Simulation summary

1. Hf2S (P6_3/mmc), -1.2% uniaxial strain along [11-20]: r2SCAN atomic volume 19.3 A^3/atom
2. HfSnGe2O8 (Cmmm): r2SCAN effective mass of electrons 0.30 m0
3. Ba4P2FBr (P2/m): r2SCAN lowest Γ-point phonon frequency excluding acoustic modes (imaginary reported as negative) -84.63 cm-1
4. Mo2WAl (P4/mmm): PET-OMAD-S (machine-learned potential) isotropic shear modulus μ (Hill approximation) 69.43 GPa, Young's modulus E in the Hill approximation 188.4 GPa, elastic modulus C11 292.0 GPa, elastic modulus C12 194.2 GPa, elastic modulus C13 191.7 GPa, elastic modulus C33 246.4 GPa